crystal	symmetry	system	method	result
AuCs₅As₂	R3̄m	-	HSE06	lattice parameter a 6.282 Å; length of lattice vector c 28.72 Å; crystallographic density Dx 5.133 g cm⁻³; average nearest-neighbor distance ⟨dNN⟩ 3.287 Å; smallest interatomic separation 2.509 Å
Sn₄Cu₃MgCa₂	C222	-	r²SCAN	lattice parameter a 6.181 Å; unit-cell edge length b 6.203 Å; length of lattice vector c 11.54 Å
AuLa₃S₆	P1̄	-	HSE06	lattice parameter a 4.561 Å; unit-cell edge length b 6.849 Å; length of lattice vector c 8.551 Å
Ag₄ScY	P4/mmm	zirconium on the yttrium site (Zr(Y)), 1 in 4	r²SCAN	lattice parameter a 3.607 Å; length of lattice vector c 9.036 Å; average distance from the dopant site to its 10 nearest neighbors 2.975 Å; relative variation of the volume per atom -1.503 %
Hf₂Si	I4/mcm	gold on the silicon site (Au(Si)), 1 in 8	r²SCAN	lattice parameter a 6.587 Å; length of lattice vector c 5.205 Å; average distance from the dopant site to its 10 nearest neighbors 2.807 Å; relative variation of the volume per atom 1.583 %
Cu₂NiPt	I4/mmm	-	PBEsol	lattice parameter a 3.631 Å; length of lattice vector c 7.335 Å
Ga2Al3N5	Imm2	Cd substituting for Al (site 2 of 2), 1 in 15	r²SCAN	lattice parameter a 3.152 Å; unit-cell edge length b 15.77 Å; length of lattice vector c 4.421 Å; average distance from the dopant site to its 4 nearest neighbors 2.162 Å; relative variation of the volume per atom 1.792 %
AlAgTe₂	I4̄2d	cadmium on the silver site (Cd(Ag)), 1 in 8	r²SCAN	lattice parameter a 6.424 Å; length of lattice vector c 12.11 Å; average distance from the dopant site to its 4 nearest neighbors 2.880 Å; relative variation of the volume per atom 1.654 %